First-principles data

We ran HSE06 on an O_i⁰ center in Bi4V2O11 (space group P-1) (34-atom cell) and found that its calculated widest gap near the Fermi level is 3.424 eV and its calculated gap between filled and empty levels is 3.424 eV.